Calculated properties

GGA-PBEsol run on strontium mercury gallium oxide (Sr₂HgGa₂O₆) in R3̄m finished: effective mass of electrons = 0.21 m_e
GGA-PBEsol run on LaTaN₂O in Fmmm finished: effective mass of electrons = 0.35 m_e
mBJ run on Ga3PAs2 in P3m1 finished: effective mass of electrons = 0.15 m_e
GGA-PBE run on MgSnZn2O4 in P-42m (remark: doubtful) finished: effective mass of electrons = 0.43 m_e
r²SCAN run on indium gallium aluminum antimonide (In₂Ga₂AlSb₅) in C222 finished: effective mass of electrons = 0.03 m_e
r²SCAN run on Sn2SiGe7C10 in C2, +1.5% shear strain between [100] and [001] finished: effective mass of electrons = 0.34 m_e
LDA run on PbAl2HfO6 in P4/mmm finished: effective mass of electrons = 0.49 m_e
GGA-PBE run on Ge₆SSe₂Te₃ in C2 (remark: doubtful: the gap is so narrow that the bands may be inverted) finished: effective mass of electrons = 0.16 m_e
GGA-PBE run on Zn₂HfGeO₆ in R3 finished: effective mass of electrons = 0.30 m_e
r²SCAN run on Mg₄TeSe₃ in R3m, -1% (0001) biaxial strain finished: effective mass of electrons = 0.21 m_e
r²SCAN run on B3PSb2 in P3m1, +1% biaxial strain in the (0001) plane finished: effective mass of electrons = 0.36 m_e
GGA-PBEsol run on indium gallium aluminum oxide (In₂GaAlO₆) in R3, +1.2% (0001) biaxial strain finished: effective mass of electrons = 0.21 m_e
GLLB-SC run on beryllium mercury zinc telluride (BeHgZn₂Te₄) in C2 finished: effective mass of electrons = 0.11 m_e
vdW-DF-C09 run on ruthenium oxide (RuO₄) in C2/c, at a pressure of 2 GPa finished: effective mass of electrons = 2.89 m_e
GGA-PBEsol run on bronze-phase TiO₂, +2.4% (001) biaxial strain (remark: doubtful) finished: effective mass of electrons = 2.76 m_e; vs expt.: unstrained TiO2 (anatase, I41/amd): electron mass = 1 m_e (single crystal)
GGA-PBE run on Al4As3Sb in R3m finished: effective mass of electrons = 0.33 m_e
r²SCAN+D3(BJ) run on Al₂PAs in P3m1, ε = +3% along [0001], all other strain components zero finished: effective mass of electrons = 0.33 m_e
RPBE run on bismuth titanium tungsten oxide (Bi₂TiWO₈) in C2 finished: effective mass of electrons = 0.81 m_e
PBE+D3(BJ) run on HfSSe in P3m1, -1.2% (0001) biaxial strain finished: effective mass of electrons = 0.44 m_e
r²SCAN+D4 run on indium gallium selenide (In₃GaSe₄) in P3m1, biaxially strained by +2% in the (0001) plane, cell otherwise fixed finished: effective mass of electrons = 0.10 m_e
rev-vdW-DF2 run on potassium mercury phosphide (K₄HgP₂) in R3̄m finished: effective mass of electrons = 0.28 m_e
GGA-PBE run on Cd3HgTe4 in Pm, +1.5% uniaxial strain along [010] (remark: doubtful: the gap is so narrow that the bands may be inverted) finished: effective mass of electrons = 0.03 m_e
GGA-PBE run on SnSiGe₂O₈ in P1̄, biaxially strained by +1% in the (001) plane, cell otherwise fixed finished: effective mass of electrons = 0.22 m_e
rev-vdW-DF2 run on BiGe₂SbTe₅ in P3m1 finished: effective mass of electrons = 0.10 m_e
GGA-PBE run on Al₈P₇As in R3m, +0.75% (0001) biaxial strain finished: effective mass of electrons = 0.34 m_e
GGA-PBEsol run on cadmium mercury vanadium oxide (CdHgV₂O₇) in C2 finished: effective mass of electrons = 1.29 m_e
GGA-PBEsol run on Al₄PSb₃ in Pmm2, biaxially strained by +2% in the (001) plane, cell otherwise fixed finished: effective mass of electrons = 0.16 m_e
GGA-PBE run on Cd₂SSe in P4̄m2 finished: effective mass of electrons = 0.08 m_e
revPBE run on y-Y₂Si₂O₇, ε = +2% along [100], all other strain components zero finished: effective mass of electrons = 0.49 m_e
r²SCAN run on hafnium titanium selenide (HfTi₃Se₈) in P4̄3m finished: effective mass of electrons = 0.26 m_e
LDA run on InY2AlN4 in P3m1, -0.5% biaxial strain in the (0001) plane finished: effective mass of electrons = 0.18 m_e
r²SCAN run on HfZrSiGeO8 in I-4m2 finished: effective mass of electrons = 1.67 m_e